1. hexagonal Ba1 Pt1 (P6<sub>3</sub>/mmc, hexagonal), Al atom occupying a Pt lattice site, 25% Al-doped: r2SCAN (remark: doubtful) net spin moment of the cell 0.277 μB, largest spin moment on one atom 0.026 μB
2. monoclinic Al2 B3 N6 Sc1 (Cm, monoclinic), Zn atom occupying an Al lattice site (site 2 of 2), on 1 of 6 sublattice sites: GAM net spin moment of the cell 0.999 μB, largest spin moment on one atom 0.188 μB
3. rhombohedral Hg3 Se1 Te3 Zn1 (R3m, rhombohedral), Sb atom occupying a Te lattice site (next to 4 Hg), on 1 of 12 sublattice sites: SOGGA11 (remark: doubtful) net spin moment of the cell 0.444 μB, largest spin moment on one atom 0.052 μB
4. orthorhombic Al2 As3 In2 P1 (Amm2, orthorhombic), Sn atom occupying an As lattice site (site 1 of 2), on 1 of 12 sublattice sites: PBEsol (remark: doubtful) net spin moment of the cell 0.392 μB, largest spin moment on one atom 0.055 μB
5. orthorhombic Pt2 Si2 U1 (Fmmm, orthorhombic), Lu atom occupying a U lattice site, on 1 of 6 sublattice sites: PBEsol (remark: doubtful: the moment doesn't fit the electron count, so bands are partly filled on this k-mesh) net spin moment of the cell 2.702 μB, largest spin moment on one atom 1.969 μB
6. monoclinic Hf1 Pt2 Se8 Sn1 (P2/m, monoclinic), Cr atom occupying a Pt lattice site (site 2 of 2), on 1 of 4 sublattice sites: rMS-RPBEl (remark: doubtful: the moment doesn't fit the electron count, so bands are partly filled on this k-mesh) net spin moment of the cell 2.874 μB, largest spin moment on one atom 2.991 μB
7. Si, Ir at a substitutional site, on 1 of 54 sublattice sites: LDA (remark: doubtful) net spin moment of the cell 0.000 μB, largest spin moment on one atom 0.001 μB
8. monoclinic Ba2 O2 S2 Si1 (P2<sub>1</sub>/m, monoclinic), Cl atom occupying a S lattice site (5-fold site), on 1 of 8 sublattice sites: r2SCAN net spin moment of the cell 1 μB, largest spin moment on one atom 0.104 μB
9. hexagonal LiO, Fe atom occupying a Li lattice site (site 1 of 2), on 1 of 36 sublattice sites: optB88-vdW net spin moment of the cell 3 μB, largest spin moment on one atom 2.968 μB
10. triclinic O9 S2 U1 (P-1, triclinic), P atom occupying an O lattice site (site 1 of 9), on 1 of 18 sublattice sites: rVV10+U net spin moment of the cell 1.001 μB, largest spin moment on one atom 0.378 μB
11. karrooite (MgTi<sub>2</sub>O<sub>5</sub>), Ir atom occupying a Ti lattice site, on 1 of 12 sublattice sites: mTASK net spin moment of the cell 1 μB, largest spin moment on one atom 0.707 μB
12. rhombohedral Ca3 Co1 O6 Sc1 (R-3c, rhombohedral), Mg atom occupying a Co lattice site, on 1 of 4 sublattice sites: r2SCAN (remark: doubtful) net spin moment of the cell 11 μB, largest spin moment on one atom 2.958 μB